{"compound": "F6NOP", "space_group": "P1", "method": "the Bethe-Salpeter equation for an X-ray absorption spectrum (on r2SCAN's bands)", "cross-section at the first peak of the O K edge by the Bethe-Salpeter equation [Mb]": 9.84}
{"compound": "CuF4NO", "space_group": "I4cm", "method": "the Bethe-Salpeter equation for an X-ray absorption spectrum (on r2SCAN's bands)", "cross-section at the first peak of the O K edge by the Bethe-Salpeter equation [Mb]": 9.93}